Calculated properties

1. ScInSe2 (space group R-3m, #166), neutral indium-on-scandium antisite (In(Sc)), calculated in a cell of 28 atoms: r²SCAN mean outward shift of the defect site's first shell of neighbours 0.041 Å, largest shift of a host atom 0.058 Å
2. GeSiCSn (space group Pm, #6), neutral vacancy on the tin sublattice (V(Sn)) (site 1 of 2), calculated in a cell of 32 atoms: r²SCAN (remark: doubtful: the result may have an error that comes from the set-up or the analysis) mean outward shift of the defect site's first shell of neighbours -0.158 Å
3. La4GeAsS2 (space group P2/m, #10), neutral vacancy on the arsenic sublattice (V(As)), calculated in a cell of 32 atoms: r²SCAN mean outward shift of the defect site's first shell of neighbours 0.041 Å, largest shift of a host atom 0.041 Å
4. CoPdSb2 (space group P-3m1), neutral Co-on-Sb antisite, 36-atom cell: GGA-PBEsol mean outward shift of the defect site's first shell of neighbours -0.107 Å, largest shift of a host atom 0.204 Å
5. SnPtS3Se (space group Cm, #8), neutral sulfur-on-selenium antisite (S(Se)), calculated in a cell of 36 atoms: r2SCAN+D3(BJ) mean outward shift of the defect site's first shell of neighbours -0.006 Å, largest shift of a host atom 0.029 Å
6. Zr2TaNbN4 (space group P3m1, #156), neutral vacancy on the niobium sublattice (V(Nb)), calculated in a cell of 32 atoms: r²SCAN mean outward shift of the defect site's first shell of neighbours 0.080 Å, largest shift of a host atom 0.094 Å
7. TlCdCrCl6 (space group P312), neutral Cd-on-Cl antisite, 27-atom cell: r²SCAN mean outward shift of the defect site's first shell of neighbours 0.013 Å, largest shift of a host atom 0.590 Å
8. Ti2V2CrC5 (space group R3m, #160), neutral vacancy on the carbon sublattice (v(C)) (next to 3 Cr and 3 Ti), calculated in a cell of 40 atoms: GGA-PBEsol mean outward shift of the defect site's first shell of neighbours 0.098 Å, largest shift of a host atom 0.144 Å
9. K2Li2PbO4 (space group C2/m, #12), neutral vacancy on the potassium sublattice (V(K)), calculated in a cell of 27 atoms: r²SCAN mean outward shift of the defect site's first shell of neighbours -0.038 Å, largest shift of a host atom 0.274 Å
10. Cu6InSi (space group Pmm2, #25), neutral vacancy on the copper sublattice (V(Cu)) (site 1 of 4), calculated in a cell of 32 atoms: r²SCAN mean outward shift of the defect site's first shell of neighbours -0.019 Å, largest shift of a host atom 0.077 Å
11. Cd4HgZnTe6 (space group Cm, #8), neutral vacancy on the cadmium sublattice (V(Cd)) (site 4 of 4), calculated in a cell of 36 atoms: r²SCAN mean outward shift of the defect site's first shell of neighbours -0.221 Å, largest shift of a host atom 0.306 Å
12. CoAlSi (space group P2_1/m, #11), neutral vacancy on the silicon sublattice (V(Si)), calculated in a cell of 36 atoms: r²SCAN mean outward shift of the defect site's first shell of neighbours -0.041 Å, largest shift of a host atom 0.248 Å